{"formula": "amorphous SiO2 film on amorphous InGaZnO4", "case": "Zn atom (bonded to 4 O at 1.88 to 2.05 Å; 2.5 Å from the defect's centre; 0.6 Å into the amorphous InGaZnO4 from the interface) at interstitial H (charge +1; 0.6 Å into the amorphous SiO2 from the interface) in a stack", "xc": "HSE06 ΔSCF", "remark": "atoms' shifts narrowly missed their lab check; one small model of the interface", "Zn 2p chemical shift relative to the same atom in the absence of the defect [eV]": 1.15}
{"formula": "the gas-phase protolysis NiCp2 + CH3C(O)OH → Ni(CH3C(O)O)Cp + CpH", "xc": "ωB97M-V//ωB97X-D3(BJ)", "remark": "this method missed its lab check on transition metals' reaction enthalpies", "enthalpy of reaction at 298 K [kJ mol⁻¹]": 28.6, "Δ_rG(100 °C, 1 bar) [kJ mol⁻¹]": 17.6, "Δ_rG(200 °C, 1 bar) [kJ mol⁻¹]": 15.3, "Δ_rG(300 °C, 1 bar) [kJ mol⁻¹]": 13.0, "Δ_rG(400 °C, 1 bar) [kJ mol⁻¹]": 10.9}
{"formula": "amorphous InGaZnO4 (cooled at 270 K/ps)", "case": "O atom (of a hydroxyl; neighbours Ga at 1.93 Å (which has 4 O), In at 2.35 Å (6 O); H at 0.975 Å; 0.97 Å from the defect) at interstitial H (charge +1; as a hydroxyl; nearest metals Ga at 2.4 Å, In at 2.6 Å, In at 2.8 Å, Zn at 2.9 Å and Ga at 3.1 Å)", "xc": "r2SCAN with a full core hole", "remark": "such values missed their lab check; a learned potential made the glass", "O K-edge XANES onset shift (same atom, with defect minus without) [eV]": 2.07, "E_centroid(with defect) − E_centroid(without defect) for the same atom's O K-edge absorption [eV]": 1.16}
{"formula": "AlN(10-10) with 1 ML OH atop surface Al and 1 ML H atop surface N (one per site)", "case": "band of the antisymmetric Hf-N stretch of N bonded to two C and Hf (mixed with the rock of CH3 bonded to N; skeletal bend at N bonded to two C and Hf; 2 modes per cell) at the reacting site after the step O-H* + Hf(NMe2)4 → O-Hf(NMe2)3* + HNMe2, simulation cell of 0.9 nm²", "xc": "rev-vdW-DF2", "remark": "the product may have lower forms", "intensity-weighted band center in the harmonic approximation [cm^-1]": 511}